Crystal, Symmetry, System, Functional, Remark, Result
4H-silicon carbide, -, "Nb_Si, at a cubic (k) Si lattice site, total spin moment 1 μB in the 0 charge state and 2 μB in the -1 charge state", r2SCAN meta-GGA, such values missed their lab check, "E(q = 0, Req of q = -1) − E(q = 0, Req of q = 0) 0.34 eV; HR factor, q = 0, starting at the q = -1 geometry 8.0; ħΩ (charge 0, 0/-1 configuration coordinate) 34 meV; E(q = -1, Req of q = 0) − E(q = -1, Req of q = -1) 0.30 eV; HR factor, q = -1, starting at the q = 0 geometry 7.4; ħΩ (charge -1, 0/-1 configuration coordinate) 32 meV"
monoclinic hafnium oxide, -, "Mg_Hf, N↑ − N↓ equivalent to 0 μB at q = 0 and 1 μB at q = -1", HISS, one charge is never the lowest (negative U); from an extrapolated curve; such values missed their lab check, "E(q = 0, Req of q = -1) − E(q = 0, Req of q = 0) 3.62 eV"
beta-Si3N4, P63/m, "Pd on Si's site, net spin 1 μB at charge -3 and 0 μB at charge -4", DD-r²SCAN, an unsure charge correction; such values missed their lab check, "E(q = -3, Req of q = -4) − E(q = -3, Req of q = -3) 1.26 eV; HR factor, q = -3, starting at the q = -4 geometry 50; ħΩ (charge -3, -3/-4 configuration coordinate) 22 meV; E(q = -4, Req of q = -3) − E(q = -4, Req of q = -4) 1.55 eV; HR factor, q = -4, starting at the q = -3 geometry 41; ħΩ (charge -4, -3/-4 configuration coordinate) 34 meV"
alpha-quartz silica, -, "Ir_Si, N↑ − N↓ equivalent to 1 μB at q = +2 and 0 μB at q = +1", r2SCAN meta-GGA, one charge would lose its carrier to a band; from an extrapolated curve; such values missed their lab check, "E(q = +2, Req of q = +1) − E(q = +2, Req of q = +2) 0.92 eV; HR factor, q = +2, starting at the q = +1 geometry 32"